The (10-11) surface of Ca3Rh4Al12 in P63/mmc (ending in 4 Al over 2 Al) was studied in DFT (r2SCAN), where its work function equals 4.03 eV.